Calculated properties

[revPBE] SrAuSi3 (I4mm), Zn-on-Au substitution (ZnAu), substituted fraction x = 1/5: density of states within about 0.4 eV of the Fermi level = 0.260 states/eV per atom
[r2SCAN+D4] HgZnSSe (P3m1), (11-20) slab, slab thickness = 4.0 Å: theoretical band gap = 2.34 eV